First-principles data

According to transition-state theory on HSE06-D3(BJ)//r2SCAN+rVV10, the reaction Ru(acac)3 → Ru(acac)2* + acac* (Ru(acac)3 = tris(acetylacetonato)ruthenium) on a-HfO₂ with a surface OH coverage of 6.7 per nm² (2.39 nm² cell, gas at 10 Pa) (remark: r2SCAN+rVV10 missed its lab check on sticking probabilities; a higher saddle may lie on the way; a lower path may exist; one patch of a glass that a learned potential made; the saddle covers only part of the step; with estimated vibrations) has a log k (base 10, k in s⁻¹) for the surface reaction from the adsorbed state at 250 °C of -6.0.